Simulation summary

Sr2Al3Si in R-3m, no. 166 / DFT-r2SCAN / worst-axis ρ_0λ 20.2 ×10⁻¹⁶ Ω m²